DFT results

DFT-PBEsol gives tetragonal strontium tungstate (+3.6% uniaxial strain along [001]) a minimum optical phonon frequency ω_min at the Γ point (imaginary modes negative) of 63.22 cm⁻¹, a relative permittivity εr (electronic contribution, averaged over directions) of 3.579, a long-wavelength index of refraction (isotropic average) of 1.892 and a linear birefringence (e-ray index minus o-ray index) of 0.019. Measurements on unstrained SrWO4 (I41/a) find a refractive index of 1.8618 (at 589 nm, in the basal plane).